With r2SCAN, we obtain for interstitial silicon (Si<sub>i</sub>) diffusion in CMo in P-6m2 a net atomic charge of Si from Bader analysis, lowest-energy state of 1.85 e, a μ(Si) in the lowest-energy state of 0 Bohr magnetons, a defect relaxation volume in the ground state of 13.5 Å³, a nearest silicon-carbon separation in the lowest-energy state of 1.81 angstrom and a nearest silicon-molybdenum separation in the lowest-energy state of 2.32 angstrom. Calculations on interstitial Ru in InAl3As4 in P-43m (an ordered alloy) with DD-RSH-CAM (remark: a lower state may be missing; less sure for a partly filled d or f shell; this method missed its lab check) yield a transition level ε(2+/+) measured from the VBM of 0.36 eV, a transition level ε(2+/+) measured down from the CBM of 1.90 eV, a transition level ε(+/0) measured from the VBM of 0.79 eV and a donor ionization energy (+/0) of 1.47 eV. With HSE06 on r2SCAN geometries, we obtain for an O atom (bonded to 3 In at 2.03 to 2.12 Å) in amorphous 10:1:1 indium-gallium-zinc oxide (pristine, quenched model 5) (remark: such values missed their lab check; a learned potential made the glass) a ¹⁷O QCC (C_Q) of 4.90 MHz. Calculations on S on Sb's site in free-standing monolayer antimonene (buckled honeycomb) with r2SCAN+rVV10 (remark: such values missed their lab check) yield a transition level ε(+/0) measured from the VBM of 0.37 eV, a donor ionization energy (+/0) of 1.13 eV, a vacuum-aligned ε(+1/0) of -4.70 eV, an acceptor ionization energy (0/-) of 1.31 eV, a transition level ε(0/-) measured down from the CBM of 0.19 eV and a vacuum-aligned ε(0/-1) of -3.76 eV. Calculations on a Cl atom (bonded to Si of the surface) of reacted MoOCl4 (split into Cl2MoO (on Co and Si), Cl (on Si) and Cl (on Co and Si)) on bare CoSi2(111), ending in a Si-Co-Si trilayer (coverage 0.91 per nm²) with r2SCAN ΔSCF on r2SCAN+rVV10 geometries (remark: its lab check passed, but had no case like this; other products may be lower) yield a Cl 2p3/2 core-level binding energy relative to E<sub>F</sub> (calibrated against one experimental peak) of 198.32 eV. Calculations on the transition state of the gas-phase ligand exchange Ir(cod)Cp + AlH3 → IrH(cod) + AlH2Cp (singlet path, step 1 of 2; cod: 1,5-cyclooctadiene) with ωB97X-D3(BJ) yield a distance between the Ir and C atoms whose bond is broken in the reaction of 2.16 angstrom, a bond order (Mayer) of the Ir–C bond broken on going from reactants to products of 1.69, a distance between the Al and H atoms whose bond is broken in the reaction of 1.60 angstrom, a bond order (Mayer) of the Al–H bond broken on going from reactants to products of 0.81, an Ir-H internuclear distance for the bond formed in going from reactants to products of 2.36 angstrom and a MBO of the Ir–H bond that forms in the reaction of 0.13. Calculations on one triplet O2 molecule in Y<sub>2</sub>O<sub>3</sub> in the amorphous state (at the limiting aperture of a single model cell, centered 1.78 Å from the closest atom of the undeformed glass, with a nearest contact of 2.12 Å from diffusant O to network O) with rev-vdW-DF2 on r2SCAN+rVV10 geometries (remark: not checked against measurements; a learned potential made the glass; bonds of the glass change; the search can miss sites where the gas takes an electron or reacts; for the intact gas, which may also react with the glass; the gas reacts beyond the saddle; the gas is partly an ion, which semilocal DFT favours; some of the gas's spin passes to the glass; a lower path may be missing; counted from a lower form of the glass; the top is approximate, as no saddle converged) yield an overall diffusion barrier along the optimal minimum-energy path (MEP) through the glass, referenced to the lowest-energy site of 2.78 eV. With HSE06 on r2SCAN geometries, we obtain for 4H-SiC (P63mc) with Cd on 6.25% of the C sites (3.0×10²¹ cm⁻³) (periodic array of neutral dopants, site beside 4 Si (hexagonal), at the undoped r2SCAN lattice, site symmetry 3m, no spin-orbit coupling) (remark: not checked against measurements; the structure may be peculiar to so small a cell; another form is close in energy, and other methods may prefer it) a calculated average energy of the next-to-lowest dopant band within the band gap, referenced to the valence-band maximum of 2.41 eV, a calculated lower band edge of the next-to-lowest impurity band in the gap, above E<sub>V</sub> of 1.98 eV, a calculated top of the second-lowest impurity-state band lying in the gap relative to the valence band maximum of 2.63 eV, a filling of the second-lowest impurity band in the gap of 100 %, a fraction of the second-lowest impurity band in the gap localized on Cd of 30 % and a percentage of the second-lowest in-gap impurity band on the neighbors of Cd of 28 %. Calculations on thermal ALD of W on W(110) from WOF4, then CH3CH2OH (doses: 10 Pa for 2 s then 100 Pa for 10 s, with 5 s purges) with a mean-field microkinetic model on optB88-vdW//rev-vdW-DF2 (worse than guessing on published processes) (remark: this model missed its lab check; saturation is unsure, as dense layers rebuild the surface; no growth of W, with solid C favoured; that may be false, as this functional puts deposition too far uphill; the outcome rests on a by-product's vapour pressure, which is very unsure) yield a net W gain per ALD cycle at a substrate temperature of 200 °C of 0.00 atoms/nm². Calculations on the N<sub>O</sub>–H<sub>i</sub> pair in bixbyite In<sub>2</sub>O<sub>3</sub> in Ia-3 (net magnetization 1 μB (q = +3), 0 μB (q = +2), metastable geometry for q = +2) with DD-r2SCAN + one-dimensional multiphonon theory with HSE06 coupling (remark: it has rearranged away from the named sites; one charge is never the lowest (negative U); the pair isn't bound at some charges; from an extrapolated curve; other routes probably dominate; such values missed their lab check badly, and real capture can be far faster) yield a direct nonradiative multiphonon electron capture cross section at T = 300 K, initial charge state +3 of 9e-15 cm². With r2SCAN-D4/SMD//B3LYP-D4, we obtain for the aqueous cleavage of the Si-N bond of Si(NH2)3-NH2 (a cluster model of silicon nitride) by HF2⁻ (4 further explicit waters, etchant at 1 mol/L, associative path) (remark: this method missed its lab check) a reactant-complex free energy at 25 °C, referenced to the free reactants of 0.1 kJ/mol, a G<sub>rel</sub> of the 1st TS (forming Si–F bond, 25 °C, zero at separated reactants) of 24.9 kJ/mol, a ΔG<sub>IM</sub> relative to the sum of the isolated reactants (adduct intermediate, T = 25 °C) of -33.8 kJ/mol, a ΔG<sub>TS2</sub> relative to the free reactants (Si-N breaking, T = 25 °C) of -7.6 kJ/mol and a G(product complex) − G(separated reactants) at 25 °C of -84.3 kJ/mol. With HSE06 on r2SCAN geometries, we obtain for an O atom (bonded to 2 In and 1 Ga; to 2 In and 2 Ga without the defect; 2.83 Å from the defect) at interstitial H (charge +1; as a hydroxyl; nearest metals In at 2.5 Å, In at 2.6 Å, In at 2.8 Å, Ga at 2.9 Å and In at 3.0 Å) in amorphous In-Ga oxide (In:Ga = 2:1) (remark: such values missed their lab check; a learned potential made the glass; includes a lasting rearrangement of the glass) a ¹⁷O QCC (C_Q) of 6.09 MHz. Calculations on t-phase Hf<sub>0.5</sub>Zr<sub>0.5</sub>O<sub>2</sub> (P42/nmc) with 3.12% Ba (cation-site basis) and 1.56% compensating O vacancies (O-site basis) (film constrained in plane to the (001) net of the polar phase, biaxially strained by 0%, own lowest-energy orientation, alloy modeled by one Zr<sub>16</sub>Hf<sub>15</sub>BaO<sub>63</sub> SQS) with r2SCAN+rVV10 (remark: the tetragonal cell is distorted, and is tetragonal only on average) yield an average AIM (Bader) charge of Hf of 2.73 e. Calculations on the reaction SnH3* + H* → SnH2* + H2(g) (elimination from an adsorbed fragment; the group's H leaves with the other site's H) at two bonded surface atoms (Ge-SnH3 and Ge-H) on otherwise H-covered Si(110) (1.25 nm² cell) with r2SCAN+rVV10 (remark: not checked against measurements; the path's product lies well above the lowest) yield a reverse barrier from the adsorbed products of 0.19 eV. Calculations on SrZrO<sub>3</sub> in the perovskite structure with 1 Y and 1 F substituting for Zr and O, respectively, per 8 f.u. (lowest-energy config. found, stress = 0, SG P1, pseudocubic a ≤ b ≤ c, single domain, 0 K, const. strain) with r2SCAN+rVV10 with PBEsol's Born charges and ε∞ (remark: this method missed its lab check; the cell is polar, so this may be a frozen ferroelectric's response) yield a lowest principal value of the static dielectric constant κ of 28.8, a second-largest principal static dielectric constant of 30.7 and a highest principal value of the static permittivity tensor of 36.5. With rev-vdW-DF2, we obtain for the band of the O-H stretch of OH bonded to Si (one mode per cell) at the reacting site before the step Hf-O-H* + TiCl4 → Hf-O-TiCl3* + HCl (earlier: HfCl4 binds at O-H and loses Cl as HCl, then H2O replaces the grafted group's Cl with OH, releasing HCl (three times)) on OH-terminated α-cristobalite SiO<sub>2</sub>(101) with 4.9 single Si-OH groups per nm² (in-plane cell area of 1.6 nm²) (remark: not checked against measurements) an out-of-plane IR intensity per cell of 6.5 km/mol.